{"compound": "4H-SiC", "space_group": "P63mc, hexagonal", "system": "pair made of a phosphorus substitutional on silicon and a vanadium substitutional on silicon, 4H polytype, charge +1, spin 1/2, on the quasi-cubic site of Si and the quasi-cubic site of Si, about C1 symmetry, nucleus: Si with 4 C at 1.88 to 1.90 Å, 3.13 Å from the atom with the most spin, mean of 2 alike", "method": "DD-PBE0 on HSE06 geometries", "remark": "the isotropic part lacks core polarization", "²⁹Si Fermi contact term [MHz]": -20.8, "²⁹Si dipolar hyperfine coupling T (A∥ = a_iso + 2T) [MHz]": -1.16}